With DD-PBE0 on HSE06 geometries, we obtain for a substitutional Sc impurity at the Ga site next to a vacancy on the Ga sublattice in wurtzite GaN (charge -1, spin 1, about Cs symmetry, nucleus: Ga with 4 N at 1.92 to 1.96 Å, 1.92 Å from the atom with the most spin, mean of 2 alike) (remark: the isotropic part lacks core polarization) a ⁶⁹Ga isotropic hyperfine coupling of -48.8 MHz and an axial hyperfine coupling constant b of ⁶⁹Ga (with A∥ = a + 2b) of 0.38 MHz.